First-principles data

Q: What does MACE-MPA-0 (machine-learned potential) give for Mn$_2$Co$_3$Ni$_3$ (space group P-4m2)?
A: The single-crystal elastic constant C44 is 135.1 GPa, the Voigt-Reuss-Hill Poisson ratio ν$_{VRH}$ is 0.264, the longitudinal sound velocity v$_l$ (polycrystalline) is 6.072 km s⁻¹, the transverse wave speed c$_T$ in a polycrystalline solid is 3.439 km s⁻¹ and the θ$_D$ from elastic constants is 505.9 K.

Task: estimate the DFT-PBE result for cubic KCdF$_3$.
Answer: ρ 3.876 g/cm^3, mean nearest-neighbor separation 2.420 angstrom, length of lattice vector a 4.470 angstrom and avg. NN distance at the Cd site (6 neighbors) 2.235 angstrom